HSE06 run on wurtzite gallium nitride, Pd_i defect finished: closest palladium–nitrogen distance, charge state +2 = 2.08 Å, closest palladium–nitrogen distance, charge state +1 = 1.90 Å, closest palladium–nitrogen distance, charge state 0 = 2.00 Å
HSE06 run on sinoite (disilicon dinitride oxide), Pd_Si defect finished: closest palladium–nitrogen distance, charge state -2 = 1.95 Å, displacement of Pd from the lattice site in charge state -2 = 0.55 Å, closest palladium–oxygen distance, charge state -3 = 2.02 Å, displacement of Pd from the lattice site in charge state -3 = 0.72 Å, closest palladium–oxygen distance, charge state -4 = 2.06 Å, displacement of Pd from the lattice site in charge state -4 = 0.83 Å
DD-RSH-CAM run on α-silicon nitride in P31c, Pd_Si defect, Wyckoff position 6c, coordinated by 4 N at an average distance of 1.74 Å finished: closest palladium–nitrogen distance, charge state -1 = 1.97 Å, displacement of Pd from the lattice site in charge state -1 = 0.16 Å, closest palladium–nitrogen distance, charge state -2 = 2.04 Å, displacement of Pd from the lattice site in charge state -2 = 0.24 Å, closest palladium–nitrogen distance, charge state -3 = 2.05 Å, displacement of Pd from the lattice site in charge state -3 = 0.38 Å